Computed values

crystal, space group, system, functional, "static permittivity, as AMSET was given it", polar phonon's effective energy [meV]
Ag2MgSnTe4, I-4, "temperature: 300, bands: hse06, carriers: holes, doping: 19", phonons at Γ and the response to a field (r²SCAN), 11.5, 20
AuSbTe, C2/c, "temperature: 600, bands: hse06, carriers: holes, doping: 19", phonons at Γ and the response to a field (r²SCAN+rVV10), 41.6, 13
Cu2HgTiTe4, P-42m, "temperature: 900, bands: hse06, carriers: electrons, doping: 19", phonons at Γ and the response to a field (r²SCAN), 10.7, 11
AgMgGaSe3, Cm, -, phonons at Γ and the response to a field (r²SCAN+rVV10), 8.9, 31